First-principles data

Formula	Symmetry	System	Method	Volume [Å³/atom]
LiYTe2	R3m	-	r2SCAN+D3(BJ)	36.3
CaAg2In	Fm-3m	pressurized to 6 GPa	PET-MAD-S 1.6 (machine-learned potential)	19.7